| crystal | space group | theory | result |
|---|---|---|---|
| Cd4ZnTe5 (cadmium zinc telluride) | R3m, no. 160 | r2SCAN shifted to the HSE06 gap+SOC | calculated absorption onset energy minus bandgap 0.16 eV; direct absorption edge (α = 10 μm⁻¹) 2.83 eV; coefficient of direct absorption for 589 nm light 3.9 per μm; η_max of an ideal 0.5 μm thick solar cell (direct transitions only) 28.6 % |
| Sc-Pt-Al compound Sc2PtAl3 | P63/mmc, no. 194 | r2SCAN | Al NQCC (absolute value) 3.34 MHz; highest nuclear quadrupole resonance frequency of aluminum 0.967 MHz |
| Hf3Ir5B2 | P4/mbm | r2SCAN | E_f -0.9 eV per atom |
| CoGa2TeO8 | Cmmm, no. 65 | r2SCAN+U | largest on-site spin moment (sphere-integrated) 0.81 μ_B |
| BaTiRuP2 (barium titanium ruthenium phosphide) | I-4m2, no. 119 | r2SCAN | Ba 5d partial density of states at the Fermi level per eV per Ba atom 0.13; Ti 3d partial density of states at the Fermi level per eV per Ti atom 0.82; Ru 4d partial density of states at the Fermi level per eV per Ru atom 1.05; P 3p partial density of states at the Fermi level per eV per P atom 0.20 |
| CaPuCl6 (calcium plutonium chloride) | R-3, no. 148 | r2SCAN+U | saturation magnetisation μ_0M_s 0.20 T |
| ZnSn2As3 | Cc | r2SCAN+rVV10 | E_f -0.1 eV per atom |
| Ca2La4Ti5O18 (calcium lanthanum titanium oxide) | R-3m, no. 166 | r2SCAN | average Bader volume per Ca atom 12.3 Å3; average Bader volume per La atom 17.4 Å3; average Bader volume per Ti atom 6.5 Å3; average Bader volume per O atom 12.2 Å3 |
| Ba3Pt2Zn4 | C2/m | r2SCAN | width of the hyperbolic region 0.00 eV; absorptive part ε2 of the interband dielectric function averaged from 800 to 2500 nm 32 |
| V-W-Ru compound V6WRu5 | Cmmm, no. 65 | r2SCAN | bulk modulus 256 GPa |
| MgMn4S8 (magnesium manganese sulfide) | F-43m, no. 216 | r2SCAN | number of electrons in occupied 3d states per Mn atom 5.2; barycentre of the filled part of the Mn 3d band referenced to the Fermi energy -3.90 eV; number of electrons in occupied 3p states per S atom 4.8; barycentre of the filled part of the S 3p band referenced to the Fermi energy -3.54 eV |
| LaTaSe3 | C2/m | r2SCAN | worst-axis ρ0λ 171 ×10⁻¹⁶ Ω m² |